| Crystal | Space group | System | Theory | Remark | IP [eV] |
|---|---|---|---|---|---|
| ScAgF4 | P21/c | (010) surface, 12.9 Å film | r2SCAN+D3(BJ) | - | 6.7 |
| rhombohedral NdOF | R-3m | (0001) surface, 6.5 Å film | r2SCAN | - | 5.2 |
| Cs1 La2 O4 Rb1 | P-6m2 | (11-20) surface, 9.3 Å film | r2SCAN | - | 2.7 |
| Cs5 F4 H1 | I4/m | (110) surface, 13.4 Å film | HSE12s | - | 3.7 |
| Tl2HgBr4 | C2/m | (110) surface, 8.4 Å film | SCAN | - | 6.6 |
| Ga2 Ge1 O5 | Cmcm | (010) surface, 9.8 Å film | HSE06 | - | 9.0 |
| Hg1 S3 Zn2 | R3m | (11-20) surface, 7.8 Å film | HSEsol | - | 6.6 |
| La1 Ni1 Sb1 | P63/mmc | (11-20) surface, 4.4 Å film | HSE06 | doubtful: this k-mesh is coarse for a metal | 4.1 |
| Ba2 Bi1 Hg1 Sb1 | Cmc21 | (100) surface, 9.8 Å film | HISS | - | 4.0 |
| Lu2Te3 | R-3 | (11-20) surface, 14.6 Å film | r2SCAN | - | 5.9 |
| Ge3 Se2 Sn2 Te3 | R3m | (11-20) surface, 4.2 Å film | HSE06 | - | 5.2 |
| Co1 Ir1 O6 Sr1 | P312 | (11-20) surface, 5.1 Å film | LDA | - | 6.0 |
| Ag2 As2 Ca1 Li2 | R-3m | (10-11) surface, 7.5 Å film | HSE06 | - | 3.7 |
| As1 Ir1 Te1 | - | (010)-oriented film, about 12 Å thick, with S for the outermost Te | optB88-vdW | - | 5.6 |
| GaAlPAs | P3m1 | (11-20) surface, 7.8 Å film | PBEsol | - | 5.5 |
| Mg3BN3 | P4/mmm | (110) surface, 8.7 Å film | mTASK | - | 3.3 |
| Ga1 Ge1 In1 Te3 | P3m1 | (11-20) surface, 6.3 Å film | WC | - | 4.4 |
| Hf1 Pt2 S3 Se3 | - | Te at the S position (site 2 of 3) in a sheet, 1 in 9 | PBEsol | - | 5.3 |
| Bi1 Br1 Ca4 Te2 | I4/mmm | (100) surface, 9.4 Å film | HISS+SOC | - | 4.0 |
| Al6PAs5 | C2 | (100) surface, 17.9 Å film | r2SCAN | - | 5.7 |
| Al2 Si1 Te1 | I-42d | (110) surface, 14.7 Å film | HISS | - | 5.6 |
| Ga4Se3Te3 | Cm | (010) surface, 4.0 Å film | WC | - | 5.2 |
| Ge1 O1 Sr3 | Pnma | (001) surface, 7.1 Å film | HSE06 | - | 2.0 |
| Zn2AlNO2 | Cmc21 | (100) surface, 4.7 Å film | PBEsol+D3(BJ) | - | 5.5 |
| Be1 S2 Zn1 | Pmn21 | (110) surface, 9.7 Å film | r2SCAN | - | 5.9 |
| Ac1 B1 Li2 S4 | I-42m | (100) surface, 6.3 Å film | PBEsol | - | 6.0 |
| Mo3 Se10 W2 | - | atomically thin sheet | HISS | - | 5.8 |
| SrPtWO6 | P312 | (11-20) surface, 10.5 Å film | r2SCAN | doubtful: a missing or small moment may come from starting with too little spin, or none | 5.9 |
| lanthanum oxide bromide | P4/nmm | (101) surface, 14.3 Å film | PBEsol | - | 4.4 |
| Bi1 In1 S1 | C2/m | atomically thin sheet, 2 layers | rVV10 | - | 4.8 |
| Rb1 Sb1 Sr1 | P4/nmm | (100) surface, 8.4 Å film | TM | - | 3.3 |
| Pd1 Rb2 S1 Se1 | Imm2 | (100) surface, 7.4 Å film | HSE06 | - | 3.0 |